Computed values

## Y3Sc3In2N8 in Pm, Ge substituting for In (site 1 of 2), 1 in 4
r2SCAN results
net spin magnetisation per cell: 0.921 Bohr magnetons
largest local spin magnetic moment μ_spin: 0.178 Bohr magnetons

## B2 F8 Sr1 in C2/m, Zn on the B site, 1 in 8
r²SCAN+D3(BJ)-ATM results
net spin magnetisation per cell: 1 Bohr magnetons
largest local spin magnetic moment μ_spin: 0.213 Bohr magnetons

## Al4 B3 Ga1 N8 in Cm, neutral N self-interstitial, 48-atom cell
r2SCAN results
net spin magnetisation per cell: 1 Bohr magnetons
largest local spin magnetic moment μ_spin: 0.246 Bohr magnetons

## Hf2SnS5Se in P3m1, Br substituting for Se, 1 in 4
vdW-DF2 results
remark: doubtful
net spin magnetisation per cell: 0.002 Bohr magnetons
largest local spin magnetic moment μ_spin: 0.000 Bohr magnetons

## WSe2, Sc substituting for W in a sheet, 14.3% Sc
r2SCAN results
remark: doubtful: the moment doesn't fit the electron count, so bands are partly filled on this k-mesh
net spin magnetisation per cell: 0.556 Bohr magnetons
largest local spin magnetic moment μ_spin: 0.064 Bohr magnetons

## Al5 As1 Ga3 P7 in R3m, neutral Ga self-interstitial, 48-atom cell
LDA results
remark: doubtful
net spin magnetisation per cell: 0.001 Bohr magnetons
largest local spin magnetic moment μ_spin: 0.000 Bohr magnetons

## Ba3 Nb2 O9 Sr1 in P-3m1, Mg on the Nb site, 1 in 4
PBEsol+SOC results
net spin magnetisation per cell: 3 Bohr magnetons
largest local spin magnetic moment μ_spin: 0.775 Bohr magnetons
highest atom-resolved orbital moment m_L in absolute value: 0.002 Bohr magnetons

## Al1 Cr1 Hf1 Ru1 in F-43m, neutral Al vacancy, 32-atom cell
LAK results
remark: doubtful: the moment doesn't fit the electron count, so bands are partly filled on this k-mesh
net spin magnetisation per cell: 26.04 Bohr magnetons
largest local spin magnetic moment μ_spin: 3.496 Bohr magnetons

## titanite-type CaGe2O5 in C2/c, Mg on the Ge site (6-fold site), 1 in 8
PBEsol results
net spin magnetisation per cell: 2 Bohr magnetons
largest local spin magnetic moment μ_spin: 0.524 Bohr magnetons

## B2 BeTi, Cu on the Ti site, 1 in 32
PBEsol results
remark: doubtful
net spin magnetisation per cell: 0.374 Bohr magnetons
largest local spin magnetic moment μ_spin: 0.025 Bohr magnetons

## wurtz-stannite copper zinc silicon sulfide, Re on the Si site, 1 in 4
r²SCAN+D3(BJ) results
net spin magnetisation per cell: 1 Bohr magnetons
largest local spin magnetic moment μ_spin: 0.481 Bohr magnetons

## Sr2MgS3 in P-3m1, neutral Sr vacancy, 24-atom cell
BLYP results
remark: doubtful: the moment doesn't fit the electron count, so bands are partly filled on this k-mesh
net spin magnetisation per cell: 1.826 Bohr magnetons
largest local spin magnetic moment μ_spin: 0.176 Bohr magnetons

## F4 O1 V2 in P-1, neutral O vacancy, 28-atom cell
PBEsol+U results
net spin magnetisation per cell: 18 Bohr magnetons
largest local spin magnetic moment μ_spin: 2.749 Bohr magnetons

## Ca1 Cu3 O4 in Cmmm, Ba on the Ca site, 1 in 4
BEEF-vdW results
remark: doubtful: the moment doesn't fit the electron count, so bands are partly filled on this k-mesh
net spin magnetisation per cell: 2.891 Bohr magnetons
largest local spin magnetic moment μ_spin: 0.360 Bohr magnetons

## In4 S1 Se3 in P63mc, As on the S site, 1 in 6
r²SCAN+D3(BJ) results
remark: doubtful
net spin magnetisation per cell: 0.125 Bohr magnetons
largest local spin magnetic moment μ_spin: 0.041 Bohr magnetons

## ZrSiO4 in I41/amd, B substituting for Si, 1 in 8
r2SCAN results
net spin magnetisation per cell: 1 Bohr magnetons
largest local spin magnetic moment μ_spin: 0.181 Bohr magnetons

## HfGe4SiN8 in R3m, C substituting for N (next to 1 Si), 1 in 32
r²SCAN+D3(BJ)-ATM results
net spin magnetisation per cell: 1 Bohr magnetons
largest local spin magnetic moment μ_spin: 0.465 Bohr magnetons

## Cd1 Se2 Zn1 in C2, neutral Zn vacancy (site 1 of 3), 36-atom cell
PBEsol results
remark: doubtful
net spin magnetisation per cell: 0.208 Bohr magnetons
largest local spin magnetic moment μ_spin: 0.026 Bohr magnetons

## beta-MgMoO4 in C2/m, V substituting for Mo (site 2 of 2), 1 in 4
r2SCAN results
net spin magnetisation per cell: 1 Bohr magnetons
largest local spin magnetic moment μ_spin: 0.414 Bohr magnetons

## iron disilicide (FeSi2) in Cmce, Ir on the Fe site (site 1 of 2), 1 in 8
LDA results
remark: doubtful: the moment doesn't fit the electron count, so bands are partly filled on this k-mesh
net spin magnetisation per cell: 0.676 Bohr magnetons
largest local spin magnetic moment μ_spin: 0.115 Bohr magnetons

## Fe1 La2 Li1 O6 in R-3, Se on the Fe site, 1 in 4
PBEsol results
remark: not the ground state
net spin magnetisation per cell: 8 Bohr magnetons
largest local spin magnetic moment μ_spin: 2.040 Bohr magnetons

## Se3 Te1 Zn4 in Amm2, neutral Zn antisite on the Te site, 32-atom cell
MS-B86bl results
remark: doubtful: the moment doesn't fit the electron count, so bands are partly filled on this k-mesh
net spin magnetisation per cell: 1.889 Bohr magnetons
largest local spin magnetic moment μ_spin: 0.209 Bohr magnetons

## TlHSnF6 in P1, neutral F vacancy (site 6 of 6), 36-atom cell
r2SCAN results
net spin magnetisation per cell: 1 Bohr magnetons
largest local spin magnetic moment μ_spin: 0.397 Bohr magnetons

## Cm3CdO4 in R-3m, neutral Cm on the Cd site, 32-atom cell
r2SCAN results
net spin magnetisation per cell: 7.041 Bohr magnetons
largest local spin magnetic moment μ_spin: 6.564 Bohr magnetons